Simulation summary

CoPt<sub>2</sub>Ni (P4/mmm), (1 1 0) face, 5.7 Å film
functional: GGA-PBEsol
surface energy: 2.5 J m-2

In3SeF7, neutral F vacancy (site 1 of 3) in a sheet, 33-atom cell
functional: r²SCAN
remark: doubtful: the moment doesn't fit the electron count, so bands are partly filled on this k-mesh
computed largest energy gap near the Fermi level: 3.394 eV
computed energy separation between the highest filled and lowest empty states: 0.000 eV

V<sub>4</sub>Pd<sub>5</sub> (I4/mmm)
functional: MACE-MPA-0 (machine-learned potential)
bulk modulus K: 158 GPa

CaB<sub>2</sub>SnO<sub>6</sub> (R-3), neutral vacancy on the boron sublattice, 40-atom cell
functional: r²SCAN0
remark: doubtful
computed largest energy gap near the Fermi level: 3.969 eV

cubic iron monogermanide
functional: PBEsol+DMFT
largest screened d-shell local moment in the paramagnetic phase: 0.862 Bohr magnetons
maximum short-time (τ = 0) d-shell moment: 1.895 Bohr magnetons

TiVGe (P4/nmm), (0 0 1) face, 21.0 Å film
functional: r²SCAN
magnetization M: 0.2 μB per atom

LaGa<sub>3</sub>Al (I4mm), neutral aluminum self-interstitial, 25-atom cell, from the pure elements
functional: MACE-MPA-0 (machine-learned potential)
formation energy E<sub>f</sub>: 2.7 eV

D022 vanadium trialuminide, lead incorporated on the aluminum sublattice (site 1 of 2), 1 in 27
functional: BEEF-vdW
near-Fermi-level density of states (DOS, window half-width ≈ 0.4 eV): 0.348 states/eV per atom